First-principles data

Gd3NbO7 (space group Pnma, no. 62); r2SCAN shifted to the HSE06 gap; direct absorption onset at α = 1 μm⁻¹: 4.73 eV; calculated onset energy in excess of the band gap Eg: 0.34 eV; direct absorption onset at α = 10 μm⁻¹: 5.24 eV; α_dir(589 nm): 0.00 per μm; ideal solar cell efficiency η (thickness L = 0.5 μm, direct absorption): 0.0 %
NaIO2F2 (space group Cmcm, no. 63); DFT (r2SCAN); me*: 2.00 m0
YSc4Se5 (space group Immm, no. 71); DFT (r2SCAN); heat of formation: -1.83 eV atom⁻¹
K2Hg2IrO6 (space group C2/m, no. 12); DFT (r2SCAN); me*: 13.00 m0